DFT results

Calculations on Nb2W2S3Se5 (No. 6) with rev-vdW-DF2 yield a density of states within about 0.4 eV of the Fermi energy of 0.428 states/eV per atom.
Calculations on HfCl2Br2 (No. 13) with r²SCAN (remark: doubtful: it includes the strain energy of another functional's geometry) yield a formation energy per atom of -1.93 eV/atom.
With HSE, we obtain for In3Al4As5Sb2 (No. 8) a calculated maximum bandgap in the neighbourhood of the Fermi energy of 0.947 eV and a calculated occupied-unoccupied gap of 0.947 eV.
Calculations on a Se atom occupying a Te lattice site (Se_{Te}) (site 2 of 2) in La8Ge3AsTe4 (No. 166) (1/8 substitution) with SOGGA yield a density of states within about 0.4 eV of the Fermi energy of 0.291 states/eV per atom.
With HSE, we obtain for a neutral W antisite on the Mo site (W_{Mo}) in Ta2WMo (No. 225) (32-atom cell, chemical potentials of the pure elements) (remark: doubtful: it includes the strain energy of another functional's geometry) a defect formation energy of 0.21 eV.
With GGA-PBEsol, we obtain for a Ga atom occupying a Ge lattice site (Ga_{Ge}) (next to 2 Ge and 6 Sc) in ScGe2 (No. 63) (1/36 substitution) a density of states within about 0.4 eV of the Fermi energy of 0.436 states/eV per atom.
With LDA, we obtain for a Se atom occupying a Br lattice site (Se_{Br}) in Cs2TaBrI5 (No. 107) (1/4 substitution) a density of states within about 0.4 eV of the Fermi energy of 0.648 states/eV per atom.
With r2SCAN+D3(BJ)-ATM+SOC, we obtain for PtBiSb (No. 198) a density of states within about 0.4 eV of the Fermi energy of 0.253 states/eV per atom.